DFT results

Crystal & Space group & Case & Functional & Result \\
\hline
GdAl$_{0.5}$Ga$_{0.5}$O$_3$ & No. 62 & substitutionally disordered alloy & r2SCAN meta-GGA & volume 10.8 Å³/atom \\
Cd2GeSiAs4 & I-4 & Ge on Cd's site, site 2a at 0 0 0 & r2SCAN+rVV10 with HSE06 band edges & unpaired electrons (charge +2) 0.00; unpaired electrons (charge +1) 1; unpaired electrons (charge 0) 0.00 \\
Fe$_4$NbRu (110) surface & No. 216 & outermost layer a half layer of Fe, subsurface NbFe$_2$Ru & r2SCAN meta-GGA & outer atoms move out from slab middle (Fe) -0.08 Å \\
KZn2(BO3)Cl2 & R32 & F on O's site & HSE06 hybrid DFT & transition level above valence band (+1/-1) 4.10 eV; transition level below conduction band (+1/-1) 1.49 eV \\